Relaxed structures from a DFT study of Zn on In's site in InAl3As4 (P-43m)

They can include metastable forms and reference structures, such as a clean host or a free molecule. Learned potentials proposed many of the starting structures, and made any amorphous part.

A periodic cell (Al18As24In5Zn, charge -1), relaxed in r2SCAN:
48
Lattice="-5.7807 -5.7807 5.7807 -5.7807 5.7807 5.7807 -5.7807 0 -11.5614" pbc="T T T"
Al -8.635 -0.018 -8.704
As -7.294 1.517 -7.288
Al -8.712 -2.925 -5.767
In -5.789 0.002 -5.787
Al -8.706 2.923 -5.811
As -10.143 -4.358 -4.362
As -7.297 -1.514 -4.285
As -10.059 1.51 -4.282
Al -11.547 -2.925 -2.932
Al -5.779 -2.881 -2.889
Al -8.673 0.004 -2.897
Al -2.852 0.028 -2.856
Al -11.589 2.923 -2.93
As -7.29 -4.279 -1.516
As -10.058 -1.516 -1.522
As -4.262 -1.503 -1.503
As -13.072 1.52 -1.52
As -7.283 1.504 -1.498
As -10.06 4.279 -1.516
Al -8.669 -2.887 -0.003
In -11.572 0 -0.025
In -5.765 0 0.014
Al -8.67 2.906 0
As -1.42 -1.416 1.419
As -10.05 -4.279 1.509
As -13.075 -1.499 1.498
As -7.279 -1.513 1.514
As -10.06 1.503 1.495
As -4.265 1.519 1.513
As -7.279 4.284 1.511
Al -11.563 -2.884 2.884
Al -5.794 -2.925 2.927
Al -14.49 0.027 2.851
Al -8.665 0.004 2.891
Al -5.751 2.922 2.921
As -10.041 -1.516 4.275
As -4.263 -1.504 4.262
As -7.281 1.512 4.277
As -7.197 -4.358 4.359
Al -8.627 -2.924 5.761
In -11.549 0.002 5.777
In -5.779 -0.01 5.775
Al -8.633 2.923 5.808
Zn -5.777 5.777 5.776
As -7.294 -1.501 7.293
As -10.048 1.516 7.283
Al -8.704 -0.017 8.698
As -10.136 -1.421 10.133

A periodic cell (Al36As48In11Zn, charge -1), relaxed in r2SCAN:
96
Lattice="5.7807 11.5614 5.7807 5.7807 5.7807 -11.5614 -5.7807 11.5614 -5.7807" pbc="T T T"
As 1.419 18.761 -15.921
As 1.5 15.837 -13.075
Al 2.884 14.455 -11.567
In 0 17.352 -11.574
Al 2.893 20.233 -11.566
As 4.279 10.047 -10.06
As 1.509 13.068 -10.05
As -1.5 15.838 -10.064
As 4.28 15.836 -10.06
As 1.512 18.849 -10.052
As 4.279 21.619 -10.06
Al 5.806 8.63 -8.711
Al 2.894 11.546 -8.675
Al -0.007 14.446 -8.666
Al 5.791 14.457 -8.665
Al 2.891 17.333 -8.669
Al 0.002 20.231 -8.669
Al 5.789 20.235 -8.671
Al 2.891 23.119 -8.668
Al 5.756 26.048 -8.711
As 4.268 7.289 -7.304
As 7.28 10.043 -7.297
As 1.497 10.057 -7.28
As -1.525 13.071 -7.292
As 4.27 13.071 -7.295
As 1.498 15.839 -7.278
As 7.295 15.839 -7.279
As 4.27 18.853 -7.293
As 1.503 21.616 -7.278
As 7.295 21.608 -7.275
As 4.274 24.641 -7.302
Al 2.894 8.665 -5.786
In -0.014 11.571 -5.78
In 5.794 11.569 -5.789
Al -2.932 14.41 -5.754
Al 2.892 14.45 -5.777
Al 8.711 14.488 -5.753
In -0.009 17.35 -5.767
In 5.79 17.351 -5.782
Al 2.892 20.228 -5.771
Al 8.71 20.191 -5.803
In 5.776 23.127 -5.784
As 10.142 15.92 -4.362
As 1.51 7.287 -4.271
As -1.514 10.057 -4.281
As 4.283 10.058 -4.283
As 1.508 13.069 -4.268
As 7.303 13.075 -4.277
As -1.517 15.824 -4.282
As 4.283 15.836 -4.278
As 7.3 18.846 -4.272
As 1.503 18.856 -4.258
As 4.27 21.622 -4.268
Al 2.885 5.765 -2.886
Al -0.007 8.674 -2.895
Al -2.932 11.579 -2.931
Al 2.892 11.553 -2.889
Al 5.79 14.448 -2.888
Al -0.006 14.453 -2.887
Al -2.883 17.334 -2.883
Al 2.893 17.338 -2.889
Al 8.708 17.308 -2.928
Al 5.782 20.224 -2.896
Al 2.852 23.089 -2.853
Al 0.026 20.269 -2.85
As 1.501 4.265 -1.501
As -1.513 7.287 -1.512
As 4.265 7.29 -1.51
As 1.501 10.055 -1.5
As -1.524 13.064 -1.523
As 4.268 13.072 -1.509
As 1.502 15.837 -1.501
As 7.294 15.841 -1.511
As -1.512 18.861 -1.51
As 4.259 18.861 -1.506
As 1.419 21.7 -1.42
In -0.001 5.778 -0.001
Al 2.895 8.676 0.012
In -0.001 11.577 -0.001
In 5.779 11.57 0.01
Al 8.665 14.443 0.002
Al 2.89 14.454 0.01
In 5.777 17.347 -0.004
In -0.002 17.359 -0.002
Al 2.85 20.267 -0.024
As 1.51 7.283 1.511
As 4.282 10.059 1.513
As 1.52 13.061 1.521
As 7.289 13.066 1.52
As 4.287 15.828 1.514
As 1.507 18.856 1.508
Al 2.931 11.578 2.932
Al 5.758 14.411 2.93
Al 2.884 17.334 2.884
As 4.356 12.985 4.356
Zn 5.777 11.559 5.777

A periodic cell (Al18As24In5Zn, charge -1), relaxed in HSE06:
48
Lattice="-5.7807 -5.7807 5.7807 -5.7807 5.7807 5.7807 -5.7807 0 -11.5614" pbc="T T T"
Al -8.636 -0.026 -8.704
As -7.294 1.514 -7.294
Al -8.706 -2.921 -5.765
In -5.787 0.001 -5.793
Al -8.702 2.922 -5.814
As -10.136 -4.348 -4.36
As -7.294 -1.509 -4.281
As -10.058 1.518 -4.28
Al -11.545 -2.924 -2.93
Al -5.782 -2.884 -2.888
Al -8.676 0.006 -2.897
Al -2.851 0.032 -2.857
Al -11.592 2.921 -2.923
As -7.29 -4.281 -1.511
As -10.059 -1.514 -1.518
As -4.262 -1.503 -1.51
As -13.078 1.514 -1.52
As -7.28 1.504 -1.504
As -10.054 4.279 -1.52
Al -8.671 -2.888 0
In -11.573 0 -0.02
In -5.763 0 0.01
Al -8.67 2.902 -0.003
As -10.052 -4.283 1.508
As -13.078 -1.501 1.501
As -7.279 -1.511 1.512
As -10.059 1.505 1.498
As -4.265 1.514 1.517
As -7.284 4.279 1.512
Al -11.56 -2.882 2.881
Al -5.795 -2.924 2.921
Al -14.487 0.033 2.85
Al -8.666 0.005 2.891
Al -5.749 2.923 2.919
As -10.044 -1.512 4.277
As -4.266 -1.508 4.264
As -7.282 1.517 4.274
As -7.203 -4.347 4.354
Al -8.633 -2.923 5.762
In -11.55 0.001 5.783
In -5.777 -0.007 5.776
Al -8.637 2.923 5.808
As -7.203 4.355 7.203
As -7.291 -1.505 7.289
As -10.044 1.514 7.286
Al -8.704 -0.026 8.696
As -10.135 -1.425 10.134
Zn -11.56 0 11.557

A periodic cell (Al18As24In5Zn, net moment 1 μB), relaxed in HSE06 with forces of up to 0.15 eV/Å left:
48
Lattice="-5.7807 -5.7807 5.7807 -5.7807 5.7807 5.7807 -5.7807 0 -11.5614" pbc="T T T"
Al -8.628 -0.024 -8.704
As -7.284 1.512 -7.289
Al -8.686 -2.905 -5.796
In -5.772 -0.004 -5.786
Al -8.697 2.908 -5.813
As -10.137 -4.313 -4.375
As -7.289 -1.51 -4.288
As -10.05 1.51 -4.285
Al -11.565 -2.909 -2.926
Al -8.665 -0.001 -2.9
Al -2.842 -0.012 -2.854
Al -11.581 2.912 -2.937
As -7.301 -4.28 -1.541
As -10.051 -1.516 -1.527
As -4.266 -1.513 -1.504
As -13.072 1.517 -1.536
As -7.271 1.5 -1.502
As -10.058 4.274 -1.523
As -15.901 -1.429 -1.44
Al -8.662 -2.892 -0.01
In -11.571 0 -0.039
In -5.754 0 0.012
Al -8.665 2.894 -0.011
As -1.427 -1.423 1.416
As -10.026 -4.278 1.52
As -13.06 -1.508 1.481
As -7.272 -1.514 1.506
As -10.057 1.5 1.482
As -4.257 1.516 1.519
As -7.27 4.276 1.499
Al -14.487 -0.011 2.832
Al -11.557 -2.892 2.881
Al -5.764 -2.909 2.905
Al -8.662 -0.001 2.879
Al -11.553 2.89 2.877
Al -5.753 2.91 2.914
As -10.037 -1.513 4.263
As -4.26 -1.491 4.259
As -7.281 1.511 4.266
As -7.195 -4.313 4.355
Al -8.643 -2.905 5.779
In -11.552 -0.006 5.761
In -5.773 0.001 5.769
Al -8.631 2.908 5.797
Zn -5.767 5.73 5.767
As -7.287 -1.488 7.284
As -10.047 1.511 7.268
Al -8.701 -0.022 8.683

A periodic cell (Al18As24In5Zn, charge -1), relaxed in DD-RSH-CAM:
48
Lattice="-5.7807 -5.7807 5.7807 -5.7807 5.7807 5.7807 -5.7807 0 -11.5614" pbc="T T T"
Al -8.638 -0.026 -8.701
As -7.294 1.513 -7.295
Al -8.703 -2.918 -5.764
In -5.787 0 -5.793
Al -8.699 2.919 -5.814
As -10.128 -4.34 -4.352
As -7.293 -1.508 -4.279
As -10.057 1.519 -4.279
Al -11.544 -2.921 -2.927
Al -5.781 -2.885 -2.888
Al -8.676 0.006 -2.896
Al -2.854 0.032 -2.861
Al -11.592 2.918 -2.92
As -7.289 -4.279 -1.509
As -10.057 -1.513 -1.517
As -4.26 -1.504 -1.512
As -13.079 1.513 -1.519
As -7.281 1.505 -1.504
As -10.052 4.277 -1.521
Al -8.671 -2.888 0
In -11.573 -0.001 -0.019
In -5.763 -0.001 0.009
Al -8.67 2.901 -0.003
As -10.053 -4.281 1.507
As -13.079 -1.502 1.502
As -7.281 -1.509 1.511
As -10.059 1.505 1.498
As -4.263 1.514 1.516
As -7.285 4.278 1.513
Al -11.56 -2.882 2.881
Al -5.796 -2.921 2.918
Al -14.484 0.033 2.854
Al -8.666 0.006 2.891
Al -5.75 2.92 2.916
As -7.211 -4.339 4.346
As -10.045 -1.512 4.274
As -4.266 -1.509 4.264
As -7.283 1.518 4.273
As -4.346 4.347 4.345
Al -8.636 -2.92 5.761
In -11.551 0 5.783
In -5.777 -0.006 5.776
Al -8.64 2.92 5.807
As -7.211 4.347 7.211
As -7.291 -1.506 7.288
As -10.045 1.513 7.288
Al -8.701 -0.026 8.694
Zn -11.56 0 11.557

A periodic cell (Al18As24In5Zn, net moment 1 μB), relaxed in DD-RSH-CAM with forces of up to 0.15 eV/Å left:
48
Lattice="-5.7807 -5.7807 5.7807 -5.7807 5.7807 5.7807 -5.7807 0 -11.5614" pbc="T T T"
Al -8.63 -0.028 -8.702
As -7.284 1.512 -7.291
Al -8.684 -2.903 -5.794
In -5.771 -0.004 -5.787
Al -8.694 2.906 -5.813
As -10.125 -4.306 -4.363
As -7.288 -1.508 -4.287
As -10.049 1.512 -4.283
Al -11.563 -2.907 -2.923
Al -8.665 -0.002 -2.9
Al -2.846 -0.012 -2.858
Al -11.581 2.91 -2.934
As -7.3 -4.277 -1.539
As -10.05 -1.514 -1.526
As -4.265 -1.515 -1.506
As -13.074 1.516 -1.536
As -7.272 1.501 -1.502
As -10.056 4.272 -1.523
Al -8.662 -2.891 -0.01
In -11.571 -0.001 -0.037
In -5.753 -0.001 0.01
Al -8.665 2.893 -0.011
As -10.028 -4.276 1.518
As -13.06 -1.509 1.483
As -7.274 -1.512 1.505
As -10.056 1.501 1.483
As -4.255 1.516 1.518
As -7.271 4.275 1.499
Al -14.483 -0.011 2.837
Al -11.558 -2.892 2.881
Al -5.767 -2.907 2.903
Al -8.662 -0.002 2.879
Al -11.553 2.89 2.877
Al -5.753 2.908 2.911
As -7.207 -4.306 4.343
As -10.038 -1.513 4.262
As -4.261 -1.493 4.26
As -7.282 1.512 4.265
Al -8.645 -2.903 5.777
In -11.553 -0.007 5.761
In -5.773 0.001 5.769
Al -8.634 2.907 5.798
Zn -5.767 5.735 5.768
As -7.213 4.349 7.204
As -7.286 -1.49 7.283
As -10.047 1.511 7.27
Al -8.699 -0.025 8.681
As -10.114 -1.437 10.114
